Calculated properties

compound, space group, system, theory, remark, result
gas-phase reaction ZrH2 → ZrH + H, -, -, a collision-limit estimate on ωB97M-V//PBE0-D3(BJ), not checked against measurements; a ground state's spin is unsure; spin-orbit coupling is treated only roughly, upper bound on log10(k∞/s⁻¹) at 200 °C -17.7; upper bound on log10(k∞/s⁻¹) at 300 °C -11.9; upper bound on log10(k∞/s⁻¹) at 400 °C -7.8
W(110) (clean surface), -, "HfCl4 adsorbed on a full inhibitor layer of pyrrole (bound by pyrrole → C4H4N* + ½ H2; 4.7 per nm²), supercell area of 1.48 nm²", transition-state theory on rev-vdW-DF2//r²SCAN+rVV10, not checked against measurements; with estimated vibrations, kB T² d ln k_des/dT for molecular desorption at 250 °C 0.44 eV; log10 k_des (k_des in s⁻¹) for desorption of the intact molecule at 150 °C 11.2; log10 k_des (k_des in s⁻¹) for desorption of the intact molecule at 250 °C 12.2; log10 k_des (k_des in s⁻¹) for desorption of the intact molecule at 350 °C 12.9
the reaction cyclo[CCCHCHCHCH]* → CCHCHCHCHC* on Si-terminated C54-TiSi2(111), -, -, RPBE//rev-vdW-DF2, not checked against measurements, "surface reaction energy ΔE, each adsorbate in its own cell 1.25 eV"
amorphous oxide with a metal composition of In:Ga:Zn = 4:2:3, -, "O atom (neighbours Ga at 1.90 Å (which has 3 O), In at 2.07 Å (5 O), In at 2.33 Å (6 O), In at 2.40 Å (5 O); 2.42 Å from the defect) at an O vacancy (charge 0; the missing O was bonded to 2 In and 1 Ga; nearest metals Ga at 1.6 Å, In at 1.8 Å, In at 1.9 Å, In at 3.1 Å and Ga at 3.3 Å), 1 eV smearing, energy calibration from the experimental ZnO peak position", r²SCAN with a full core hole, not checked against measurements; a learned potential made the glass, maximum cross-section σ_max of the 1st of 3 O K-edge absorption peaks 1.05 Mb; maximum cross-section σ_max of O K-edge absorption peak 2 of 3 0.98 Mb; peak absorption cross section σ_peak at the oxygen K edge (3rd peak out of 3) 0.35 Mb
CsCl-type LiHg, -, r2SCAN lattice parameters and atomic positions, PBEsol + Boltzmann transport with a constant mean free path, the same calculation in r2SCAN missed its lab check, effective carrier density derived from the magnitude of the averaged Hall coefficient at 295 K 9.90 ×10²² cm⁻³; ratio of Hall mobility to mean free path (in nm) at 295 K 0.689 cm²/Vs
ZrIr, Cmcm, "r2SCAN-relaxed structure, a < c < b", r²SCAN with spin–orbit coupling + Boltzmann transport with a constant relaxation time, the same calculation in r2SCAN missed its lab check on Hall coefficients for a constant mean free path; a component's sign depends on the scattering that is assumed; so anisotropic that a polycrystal's value can lie far from the mean, "normal Hall coefficient at 295 K (low field along a, negative for n-type conduction) 14.5 ×10⁻¹⁰ m³/C; normal Hall coefficient at 295 K (low field along b, negative for n-type conduction) -0.640 ×10⁻¹⁰ m³/C; RH (ordinary, B → 0, B ∥ c, T = 295 K, negative if electron-like) 2.71 ×10⁻¹⁰ m³/C; direction-averaged ordinary low-field Hall coefficient RH at 295 K (negative for electrons) 5.54 ×10⁻¹⁰ m³/C"
amorphous SiO2 with 4.1 OH per nm², -, "reaction Mo(CO)6 → Mo(CO)5* + CO at a full inhibitor layer of CF3COOH (bound by CF3COOH + OH* → C2O2F3* + H2O; 3.4 per nm²), 1.45 nm² cell, gas at 10 Pa", transition-state theory on ωB97M-V//r²SCAN+rVV10, not checked against measurements; an unconfirmed saddle; one patch of a glass that a learned potential made; the slab has a lower form; with estimated vibrations, "log10 of net reaction events per site per second at 150 °C, disregarding competing reactions -11.8; log10 of net reaction events per site per second at 250 °C, disregarding competing reactions -9.7; log10 of net reaction events per site per second at 350 °C, disregarding competing reactions -8.2"
Mo(110) (clean surface), -, "reaction [C6H17N2Si]* + Ru(tmm)(CO)3 → [C6H17N2Si]Ru(tmm)(CO)2* + CO (Ru(tmm)(CO)3 = tricarbonyl(trimethylenemethane)ruthenium) at a full inhibitor layer of bis(dimethylamino)dimethylsilane (bound by SiMe2(NMe2)2 → SiC6H17N2* + ½ H2; 2.0 per nm²), 1.54 nm² surface unit cell, gas-phase pressure of 10 Pa", transition-state theory on rev-vdW-DF2//r²SCAN+rVV10, "not checked against measurements; an upper limit; from a constrained structure, not a true saddle; the final products' energy is unknown; the true top may be higher; with estimated vibrations", "log10 of net reaction events per site per second at 150 °C, disregarding competing reactions -19.8; log10 of net reaction events per site per second at 250 °C, disregarding competing reactions -16.6; log10 of net reaction events per site per second at 350 °C, disregarding competing reactions -14.4"
amorphous oxide of In and Zn in the atomic ratio 2:1, -, "O atom (bonded to 1 In and 2 Zn at 1.88 to 2.07 Å), no defects, quench #2", LAK on r²SCAN geometries, "such values missed their lab check; a learned potential made the glass; the sign means little, as η is near 1", nuclear quadrupole coupling constant C_Q of ¹⁷O 2.16 MHz
gas-phase reaction ScPhCl2 → ScCl2 + Ph, -, -, a collision-limit estimate on ωB97M(2)//PBE0-D3(BJ), not checked against measurements, upper bound on log10(k∞/s⁻¹) at 200 °C -19.2; upper bound on log10(k∞/s⁻¹) at 300 °C -12.6; upper bound on log10(k∞/s⁻¹) at 400 °C -8.0
monoclinic hafnium dioxide, P21/c, "F–In defect pair (F_O–In_Hf), charge 0, on the O site with 3 Hf at 2.04 to 2.14 Å, atom: F with 2 Hf at 2.13 to 2.15 Å, 1 In at 2.37 Å and 4 O at 2.56 to 2.70 Å, part of the defect", r2SCAN meta-GGA, -, ground-state q_Bader(F) -0.79 e
aqueous-phase scission of the silicon–oxygen bond in SiF3-OSiH3 (a molecular model for SiO2) by HF, -, "extra explicit waters: 3, etchant: 1 M, mechanism: associative", PBE0-D3(BJ)/SMD//B3LYP-D4, this method missed its lab check, "G_rel of the reactant complex (RC) at 25 °C, with the infinitely separated reactants set to zero 26.2 kJ/mol; ΔG‡(TS1) relative to separated reactants (Si–F formation + 2 H transfers, 25 °C) 37.6 kJ/mol; ΔG of the first intermediate (adduct) vs. separated reactants at 25 °C 2.0 kJ/mol; G(TS2) − G(separated reactants) for the Si–O bond-forming and H-transfer step at 25 °C 26.9 kJ/mol; relative free energy at 25 °C of the adduct formed as the second intermediate, with the sum of the isolated reactants set to zero 19.7 kJ/mol; Gibbs free energy of the third intermediate (adduct) relative to the separated reactants at 25 °C 9.9 kJ/mol"
reaction Ir(MeCp)(chd)* → Ir(cyclo[C(CH2)CHCHCHCH])(chd)* + H* on Ir(111) precovered with 3.7 NH per nm², -, "1.61 nm² cell, chd: 1,3-cyclohexadiene", RPBE//rev-vdW-DF2, "the search may have missed a lower arrangement of the layer; the reactant is unbound in this method, so this means little", "intrinsic activation energy of the surface step, from the adsorbed reactant 1.31 eV"
the gas-phase dissociative electron attachment e⁻ + MgH(NEtMe) → Mg(NEtMe)⁻ + H, -, -, B2GP-PLYP-D3(BJ)//ωB97X-D3(BJ), not checked against measurements, 0 K thermochemical limit for the reaction 1.85 eV
"Ru(0001) slab, initially bare, with F surface coverage of 15.9 atoms per square nanometre", -, "reaction HF(g) → F(surface) + 1/2 H2(g), cell area 0.76 nm²", RPBE//r²SCAN+rVV10, r2SCAN+rVV10 missed its lab check, average ΔE of reaction over the coverage range from zero to the present coverage 0.49 eV
rock salt AlN with Mg on 25% of the cation sites and Ti on 25% of the cation sites, -, "stress-free, one quasi-random Al24Mg12Ti12N48 cell", DFT-LDA, the same calculation in HSE06 missed its lab check, calculated band gap (counting any defect levels) 0.7 eV